CdI2-type rhodium ditelluride | PBEsol with the coupling to phonons | electronic specific heat coefficient γ 6.44 mJ/(mol K²)
Pd3AgO3 in Pmm2 | PBEsol with the coupling to phonons | electronic specific heat coefficient γ 14.31 mJ/(mol K²)
HgAu3Lu2 in P4mm | PBEsol with the coupling to phonons | electronic specific heat coefficient γ 3.67 mJ/(mol K²)
AuCu3-type Sn3Th | PBEsol with the coupling to phonons | electronic specific heat coefficient γ 11.39 mJ/(mol K²)
IrLaP in I41md | PBEsol with the coupling to phonons | electronic specific heat coefficient γ 7.22 mJ/(mol K²)
BeTiB in P63/mmc | PBEsol with the coupling to phonons | electronic specific heat coefficient γ 2.69 mJ/(mol K²)
PdBa2 in R-3m | PBEsol with the coupling to phonons | electronic specific heat coefficient γ 3.07 mJ/(mol K²)
lutetium monosilicide in Cmcm | PBEsol with the coupling to phonons | electronic specific heat coefficient γ 2.66 mJ/(mol K²)
titanium(II) telluride in P4/nmm | PBEsol with the coupling to phonons | electronic specific heat coefficient γ 2.79 mJ/(mol K²)
L12 Au3Cu | PBEsol with the coupling to phonons | electronic specific heat coefficient γ 3.39 mJ/(mol K²)
Bi2RuZr6 in P-62m | PBEsol with the coupling to phonons | electronic specific heat coefficient γ 39.99 mJ/(mol K²)
ZnYGe in P-6m2 | PBEsol with the coupling to phonons | electronic specific heat coefficient γ 4.64 mJ/(mol K²)
LuRu2Ge2 in I4/mmm | PBEsol with the coupling to phonons | electronic specific heat coefficient γ 8.75 mJ/(mol K²)
YIrP in I41md | PBEsol with the coupling to phonons | electronic specific heat coefficient γ 6.08 mJ/(mol K²)
AcTc4Si2 in Cmmm | PBEsol with the coupling to phonons | electronic specific heat coefficient γ 21.94 mJ/(mol K²)
MgLa4 in I4/m | PBEsol with the coupling to phonons | electronic specific heat coefficient γ 35.05 mJ/(mol K²)